Crystal	Symmetry	Case	Theory	Remark	Result
amorphous In-Ga-Zn oxide (In:Ga:Zn = 3:2:1)	-	O atom (bonded to 3 In at 2.05 to 2.12 Å), defect-free, quenched sample 4	DFT (r2SCAN)	such values missed their lab check; a learned potential made the glass	¹⁷O quadrupole coupling C_Q (eQV_zz/h) 5.39 MHz; asymmetry ηQ of the quadrupole coupling tensor 0.20
amorphous SiO2 with a surface OH density of 4.1 nm⁻²	-	reaction (O)2BCl* + H2O → (O)2B(OH)* + HCl (co-reactant's ligand exchange; following O-H* + BCl3 → O-BCl2* + HCl and then O-H* + O-BCl2* → (O)2BCl* + HCl; the grafted B is bonded to two O of the surface), 1.45 nm² surface cell	HSE06-D3(BJ)//r²SCAN+rVV10	not checked against measurements; one patch of a glass that a learned potential made	adsorption energy E_ads of the reactant (negative = exothermic) -0.40 eV; reaction energy with reactants and products at infinite separation -0.35 eV; energy of the separated products relative to the separated reactants for the best site identified -0.70 eV; reaction energy from isolated reactants to adsorbed products (before desorption) -0.67 eV; energy required to desorb the gaseous product 0.32 eV
gaseous YPhCl2	-	name: dichloro(phenyl)yttrium	G0W0@ωB97X-D3(BJ)//ωB97X-D3(BJ)	not checked against measurements	IE of occupied level 19, numbered from the top with degenerate levels merged 26.6 eV; IE of occupied level 20, numbered from the top with degenerate levels merged 33.2 eV
hydroxylated β-Ga2O3(010) with 5.8 terminal and 5.8 bridging OH/nm²	-	reaction O-Sn(NMe2)3* + H2O → O-Sn(NMe2)2(OH)* + HNMe2 (co-reactant's ligand exchange; following O-H* + Sn(NMe2)4 → O-Sn(NMe2)3* + HNMe2; the grafted Sn is bonded to one O and one OH of the surface), surface cell area 1.37 nm²	ωB97M-V//r²SCAN+rVV10	not checked against measurements; the reference surface relaxed to a lower form	E_ads before reaction (negative = bound) -0.82 eV; energy of the separated products relative to the separated reactants -0.20 eV; ΔE_rxn from the separated reactants to the separated products, at the most favourable site found -0.43 eV; reaction energy from separated reactants to adsorbed products, before desorption 0.00 eV
Mo	#229	F_Mo–H_i pair (with F off-center), pair at 2.66 Å in a cell of 108 lattice sites, bridged by 2 host atoms, 5 Mo in the first shell of F, 4 in that of H	PBEsol on rescaled r²SCAN geometries	not checked against measurements; may include binding to the vacancy beside F; the interaction reaches far, so further shells and periodic images may matter	Eb (positive if bound) 0.084 eV
the gas-phase ligand exchange Si(CH3)3(OCH3) + Al(CH3)3 → Si(CH3)4 + Al(CH3O)(CH3)2	-	-	r²SCAN-D4//ωB97X-D3(BJ)	not checked against measurements	ΔH‡(298 K) relative to separated reactants on the singlet surface 41.6 kJ mol⁻¹
a-InZnO (In:Zn = 2:1)	-	O atom (of a hydroxyl; neighbours In at 2.08 Å (which has 5 O), In at 2.10 Å (5 O); H at 0.997 Å; 1.0 Å from the defect) at interstitial H (charge +1; as a hydroxyl; nearest metals Zn at 2.5 Å, In at 2.6 Å, In at 2.7 Å, In at 3.1 Å and Zn at 3.1 Å), broadening width 1 eV, energies corrected to reproduce the experimental peak in ZnO	LAK with a full core hole on r²SCAN geometries	not checked against measurements; a learned potential made the glass; includes a lasting rearrangement of the glass	O K-edge σ_abs at peak 1 of 2 0.58 Mb; maximum cross-section σ_max of O K-edge absorption peak 2 of 2 1.24 Mb
the reaction AlH3(N(CH3)3)* → AlH3* + N(CH3)3* on Ru(0001) precovered with 13.8 Al per nm²	-	1.02 nm² cell	r²SCAN+rVV10//rev-vdW-DF2	the same calculation in rev-vdW-DF2 missed its lab check on clean surfaces' barriers; an adsorbed state may be short-lived; the surface itself rearranges; no saddle, as the path falls straight to the products; the top lies below the separated reactants or products	activation energy along the proposed path, from the adsorbed reactant -0.17 eV